Calculated properties

When the (100) surface of WCo2Ni (space group I-4m2) (7.1 Å film) is calculated with EAM (force field), the surface energy is 2.2 J/m².
We ran mBEEF on the (100) Ca2CuPd2 surface (space group Immm) (t_film = 8.5 Å) (remark: doubtful: it includes the strain energy of another functional's geometry) and found that its surface energy is 0.9 J/m².
We ran HSE12 on the (100) Au5Ba2Ga surface (space group I4mm) (t_film = 13.0 Å) (remark: doubtful: it includes the strain energy of another functional's geometry) and found that its surface energy is 0.7 J/m².
We ran r2SCAN meta-GGA on the (11-20) GaIn3PSb3 surface (space group R3m) (t_film = 8.8 Å) and found that its surface energy is 0.4 J/m².
We ran HISS on the (100) As2HfTi2Zr surface (space group I4mm) (t_film = 5.6 Å) (remark: doubtful: it includes the strain energy of another functional's geometry) and found that its surface energy is 2.2 J/m².
We ran HSE06 hybrid DFT on the (010) Ga2SSe2 surface (space group Cm) (t_film = 9.4 Å) and found that its surface energy is 0.3 J/m².
When the (100) Au2SnSrZn surface (space group I-4m2) (t_film = 8.8 Å) is calculated with DFT (PBEsol), the surface energy is 0.8 J/m².
We ran SevenNet-l3i5 (machine-learned potential) on the (010) Cu4Y3Zn2 surface (space group C2/m) (t_film = 8.5 Å) and found that its surface energy is 0.9 J/m².